First-principles data

formula	space group	system	functional	remark	result
CoPt3Ni3	Imm2	(010) surface, 7.2 Å film	GGA-PBEsol	-	DOS near EF (about ±0.2 eV) 1.423 states/eV per atom; spin polarisation near the Fermi level -59.14 %; highest spin moment of any atom 1.987 Bohr magnetons
monoclinic Rb2PdHg2Cl8	C2/m, #12	Pd(Hg)^{0}, 26-atom supercell, referenced to the pure elements	optB88-vdW	-	E_f 1.13 eV
tetragonal SrRu2SiP	I4mm, #107	P(Ru)^{0}, 25-atom simulation cell	HSE	-	DOS near EF (about ±0.4 eV) 0.298 states/eV per atom
Ga5N4As	R3m	-	GGA-PBEsol	doubtful: it relaxed to a cell whose proportions differ from the given one's by over 8%	DOS near EF (about ±0.4 eV) 0.129 states/eV per atom
monoclinic Mo2AsS2	P2_1/m, #11	-	r2SCAN+SOC	-	calculated band gap 0.00 eV
monoclinic RhAuGa3(110) surface	C2/m, #12	8.7-Å-thick slab	GGA-PBEsol	-	work function Φ 4.66 eV
monoclinic Pd6Ni2AgSn3	C2/m, #12	-	SevenNet-l3i5 (machine-learned potential)	-	isotropic shear modulus μ (Hill approximation) 42.29 GPa; Hill-averaged Young's modulus 115.5 GPa; highest phonon frequency at q = 0 for the cell used in the calculation 201.3 cm⁻¹; excess enthalpy over a mechanical mixture of P4/mmm Pd2NiSn and P4/mmm Pd2AgSn 9.059 meV per atom; Poisson's ratio (Hill) 0.365; isotropic aggregate VP 4.367 km s⁻¹
AgNCO	P21/m	S substituting for O, 1 in 8	SCAN+rVV10	doubtful: it includes the strain energy of another functional's geometry	substitution energy E_sub 0.75 eV